Simulation summary

| Compound | Symmetry | System | Functional | HSE06 formation energy of H_i⁺ at the VBM (H2 gas reference) [eV] |
|---|---|---|---|---|
| Ag20Ge10OS20 | P-1 | H interstitial defect (H_{i}) | the study of a defect in HSE06 (with r²SCAN's lattice and size correction) | 0.37 |
| TiSn7O16 | C2 | H interstitial defect (H_{i}) | the study of a defect in HSE06 (with r²SCAN+rVV10's lattice and size correction) | -2.62 |